Calculated properties

At the r²SCAN level, Mg₃AlSc₂Cd₂ (Immm, orthorhombic) (remark: doubtful: the cell and its end members may not have kept one structure) shows an energy of mixing from Mg2ScCd and Al2ScCd in the I4/mmm structure of -28.19 meV/atom.
According to LAK, MgAl₃Sc₂Cd₂ (Immm, orthorhombic) (remark: doubtful: it includes the strain energy of another functional's geometry) has an energy of mixing from Mg2ScCd and Al2ScCd in the I4/mmm structure of 18.39 meV/atom.